Simulation summary

According to hybrid DFT (HSE06), Al:ZrO2, monoclinic P21/c, with Al on 6.25% of cation sites, compensating V_O on 1.56% and uncompensated V_O on 1.56% of O sites (stress-free, Zr30Al2O62 SQS supercell, one configuration) (remark: not checked against measurements) has a theoretical VBM–CBM gap (counting any defect levels) of 1.89 eV.
According to DFT (r2SCAN), N at a vacancy trap site in Hf (space group P6_3/mmc, No. 194) (vacancies in thermal equilibrium, NH3 and H2 partial pressures of 1 bar each, neglecting compound formation) (remark: not checked against measurements; a site further from the vacancy may bind it more; beyond the dilute limit, so only a formal value) has a log₁₀ solubility of N (N/host atomic ratio) at 100 °C of 10.2, a log₁₀ solubility of N (N/host atomic ratio) at 400 °C of 6.6 and a log₁₀ solubility of N (N/host atomic ratio) at 800 °C of 5.2.
At the ωB97X-D3(BJ) level, gaseous MoCpCl(CO)⁻ (doublet, anion of: carbonylchloro(cyclopentadienyl)molybdenum) shows a minimum center–ligand bond length r(Mo–C) of 1.883 angstrom, a longest centre–ligand distance r_max(Mo–C) of 2.446 angstrom, a d(Mo–Cl) of 2.429 angstrom, a C–Mo–Cl angle of 107 °, a C–Mo–Ct angle (Ct = cyclopentadienyl centroid) of 121 ° and a Cl–Mo–Ct angle (Ct = cyclopentadienyl centroid) of 133 °.
At the DFT (r2SCAN) level, a Zn-on-Ga antisite neighboring Si on the Ga site in ZnGaInO4 (space group P2/m, No. 10) (Ga and Zn ordered in rows, charge 0, C1 symmetry, local vibrational mode: the 3rd highest of 4, mostly of atoms other than the defect's Si) (remark: its lab check passed, but had no case like this) shows an isotopic shift Δν in the harmonic approximation (³⁰Si relative to ²⁸Si at the Si atom of the defect) of -1.7 cm^-1 and a harmonic isotopic shift on replacing ¹⁶O with ¹⁸O at a site 1.68 Å from the defect's Si of -9.8 cm^-1.
According to r²SCAN-D4//ωB97X-D3(BJ), the gas-phase dissociative ionization e⁻ + RuCpMe(CO) → RuMe(CO) + Cp⁺ + 2 e⁻ (remark: not checked against measurements) has a thermochemical onset at 0 K of 11.82 eV.
According to hybrid DFT (HSE06), Co on the Si site in 4H-SiC (at the h site of Si, total magnetic moment 3 μ_B for q = 0 and 4 μ_B for q = -1, metastable configuration for q = 0) (remark: the spin is unsure; such values missed their lab check) has an emission FWHM at 0 K for electron capture in charge state 0 of 0.35 eV and a 0 K emission peak width (FWHM) for capture of a VBM hole by the -1 charge state of 0.32 eV.
At the RPBE on rescaled rev-vdW-DF2 geometries level, the Si-terminated NiSi2(111) surface with one Si atom at 4.6 Å depth replaced by Ni (remark: the same calculation in rev-vdW-DF2 missed its lab check on pure metals) shows a substitutional formation energy referenced to ferromagnetic solid Ni and to solid Si of -0.41 eV.
According to r²SCAN+rVV10//rev-vdW-DF2, the NH2* → NH* + H* step on an Ru(0001) surface pre-dosed with 9.8 NH per nm² (A = 1.02 nm²) (remark: the same calculation in rev-vdW-DF2 missed its lab check on clean surfaces' barriers; the barrier may be too high, as the path starts above the reactants' lowest state) has an activation energy of the reverse reaction from the separately adsorbed products of 1.16 eV and a transition-state energy relative to that on the clean surface, both referenced to the gas phase of 1.20 eV.
At the ωB97M-V//ωB97X-D3(BJ) level, the complex of NbHBr4 with AlH2Br formed when NbBr5 and AlH3 exchange ligands in the gas phase (singlet state) (remark: not checked against measurements) shows a 298 K enthalpy referenced to the isolated reactants of -188.6 kJ mol⁻¹.
According to rev-vdW-DF2, an adlayer of MoCp on Mo(321) (A = 1.11 nm²) (remark: not checked against measurements) has a ΔEf per adsorbate at 0.9 nm^-2 vs. Mo(s), CH4(g), H2(g), mean of 3.82 eV, a ΔEf per adsorbate at 1.8 nm^-2 vs. Mo(s), CH4(g), H2(g), mean of 3.62 eV, a ΔEf per adsorbate at 2.7 nm^-2 vs. Mo(s), CH4(g), H2(g), mean of 3.71 eV, a ΔEf per adsorbate at 3.6 nm^-2 vs. Mo(s), CH4(g), H2(g), mean of 4.01 eV, a ΔEf per adsorbate at 4.5 nm^-2 vs. Mo(s), CH4(g), H2(g), mean of 4.58 eV and a ΔEf per adsorbate at 6.3 nm^-2 vs. Mo(s), CH4(g), H2(g), mean of 5.67 eV.
At the r²SCAN+rVV10//rev-vdW-DF2 level, the reaction Ir(C2H4)(acac)* → Ir(acac)* + C2H4* on Ir(111) (acac: acetylacetonate) (remark: this method puts whole depositions too far uphill) shows a ΔrE for separately adsorbed species of 0.20 eV.
At the r²SCAN with spin–orbit coupling + Boltzmann transport with a constant relaxation time level, Ru2Sc (space group P6_3/mmc, No. 194) (r2SCAN-optimized geometry) (remark: the same calculation in r2SCAN missed its lab check on Hall coefficients for a constant mean free path; a component's sign depends on the scattering that is assumed; so anisotropic that a polycrystal's value can lie far from the mean) shows an ordinary Hall coefficient for B ∥ a and ωcτ ≪ 1 at 295 K (RH < 0 for electrons) of 2.14 ×10⁻¹⁰ m³/C, a RH (ordinary, B → 0, B ∥ c, T = 295 K, negative if electron-like) of 3.01 ×10⁻¹⁰ m³/C and an ordinary Hall coefficient R0 in the weak-field limit at 295 K, averaged over directions (negative for electron-like carriers) of 2.43 ×10⁻¹⁰ m³/C.
At the transition-state theory on r²SCAN+rVV10 level, the reaction O-H* + SiH2Cl2 → O-SiH2Cl* + HCl (first ligand exchange) on hydroxylated α-Al2O3(0001) surface (15.3 bridging OH nm⁻²) (surface supercell of 1.37 nm²) (remark: this method missed its lab check on barriers; the products lie above the transition state) shows a log10 of the gas-surface reaction rate in s⁻¹ per free site at a reactant gas pressure of 1 Torr and 100 °C of 4.6, a log10 of the gas-surface reaction rate in s⁻¹ per free site at a reactant gas pressure of 1 Torr and 200 °C of 3.7, a log10 of the gas-surface reaction rate in s⁻¹ per free site at a reactant gas pressure of 1 Torr and 300 °C of 3.1, a log10 of the gas-surface reaction rate in s⁻¹ per free site at a reactant gas pressure of 1 Torr and 400 °C of 2.7, a log k (base 10, s⁻¹) referenced to the adsorbed state, T = 100 °C of 9.6 and a log k (base 10, s⁻¹) referenced to the adsorbed state, T = 200 °C of 10.1.
According to PBE0-D3(BJ)//ωB97X-D3(BJ), the gas-phase dissociative ionization e⁻ + Nb(NtBu)F2 → NbF2 + NtBu⁺ (rearranged) + 2 e⁻ (remark: not checked against measurements) has a thermochemical onset at 0 K of 10.95 eV.
According to HSE06 ΔSCF, a Si atom (bonded to 1 O at 1.66 Å and 3 Si at 2.34 to 2.38 Å; 0.8 Å into the Si from the interface) in a stack of 1.5% biaxially compressed SiO2/Si(001) (remark: atoms' shifts narrowly missed their lab check; one small model of the interface; the frozen core made Si's shifts 12% too large in test molecules) has a Si 2p binding energy shift relative to the average inside the Si layer of 0.96 eV.
At the CCSD(T)//ωB97X-D3(BJ) level, the gas-phase ion-pair formation e⁻ + MgCl(OEt) → MgCl⁻ + OEt⁺ (rearranged) + e⁻ (remark: not checked against measurements) shows a thermochemical onset at 0 K of 8.89 eV.
According to r²SCAN + T-matrix and Boltzmann transport, Si on the B site in zinc-blende BP (space group F-43m, No. 216) (+1 charge state, 1 × 10²⁰ defects per cm³, excluding phonon scattering by free carriers) (remark: this method missed its lab check on dopants that give free carriers) has a phonon thermal conductivity at 300 K with the defect's mass mismatch but unchanged force constants of 357 W/mK and a lattice thermal conductivity at 300 K with defect scattering from force-constant changes only of 360 W/mK.
At the HSE06 (partly with r²SCAN force constants) + T-matrix and Boltzmann transport level, Cl on the P site in cubic AlP (+2 charge state, 1 × 10²⁰ defects per cm³, excluding phonon scattering by free carriers) (remark: the same calculation in r2SCAN missed its lab check on dopants that give free carriers) shows an average phonon-defect relaxation rate 1/τ at 1 THz, mass mismatch only of 0.00094 ns⁻¹, an average phonon-defect relaxation rate 1/τ at 1.5 THz, mass mismatch only of 0.0052 ns⁻¹, an average phonon-defect relaxation rate 1/τ at 2 THz, mass mismatch only of 0.019 ns⁻¹, an average phonon-defect relaxation rate 1/τ at 3 THz, mass mismatch only of 0.17 ns⁻¹, an average phonon-defect relaxation rate 1/τ at 4 THz, mass mismatch only of 0.85 ns⁻¹ and an average phonon-defect relaxation rate 1/τ at 6 THz, mass mismatch only of 0.90 ns⁻¹.
According to rev-vdW-DF2//r²SCAN+rVV10, the reaction Ca* + F* + Sn(acac)2(g) → Ca(acac)* + SnF(acac)(g) at a top Ca atom (originally bonded to 7 F) on (111)-oriented CaF2 surface (cell area 1.52 nm²) (remark: not checked against measurements) has a ΔE of ligand uptake of 0.31 eV.
According to DFT (LDA), wurtzite-phase AlN in which 2.08% of the anions are replaced by carbon and 2.08% by oxygen (relaxed lattice, Al48CN46O simulation cell) (remark: the same calculation in r2SCAN+rVV10 missed its lab check) has a k_t² of 6.5 %.
According to hybrid DFT (HSE06), a Sn-vacancy complex in diamond-cubic Ge (space group Fd-3m, No. 227) (μ_tot(q = -1) = 1 μB, μ_tot(q = -2) = 0 μB) (remark: it has rearranged away from the named sites; depends on the cell's size; such barriers missed their lab check, and real ones can be far lower) has an activation barrier for capture of an electron at charge -1, Marcus model of 2.20 eV and a Marcus-theory energy barrier to hole capture, initial charge -2 of 1.18 eV.
At the RPBE//rev-vdW-DF2 level, the surface reaction CH3CH(a) → CH3(a) + CH(a) on NiSi(010) terminated by both Ni and Si atoms (cell with b < a < c) (remark: not checked against measurements) shows a ΔrE for separately adsorbed species of -0.04 eV.
At the rev-vdW-DF2 level, a 3-atom Ru cluster on CH3-terminated Si(111), with one CH3 per top-layer Si atom (lowest-energy isomer identified, without surface reaction) (remark: the same calculation in r2SCAN+rVV10 missed its lab check; may include a change of the surface itself; an atom lies within the surface; includes the cost of raising sunken adatoms to the surface; a much lower form may have been missed; rests on an intact structure that is metastable against reacting with the surface) shows an E_detach (one atom to an isolated adatom) of -0.76 eV.
According to HSE06 on r²SCAN geometries, an O atom (bonded to 3 In; 3.63 Å from the defect) at an O vacancy holding two H (charge 0; as two H on metals; the missing O was bonded to 1 In, 1 Ga and 2 Zn; nearest metals Zn at 2.0 Å, Zn at 2.0 Å, Ga at 2.5 Å, In at 2.8 Å and Zn at 3.1 Å) in non-crystalline In–Ga–Zn oxide with [In]:[Ga]:[Zn] = 2:1:2 (remark: such values missed their lab check; a learned potential made the glass; includes a lasting rearrangement of the glass) has a nuclear quadrupole coupling constant C_Q of ¹⁷O of 5.03 MHz.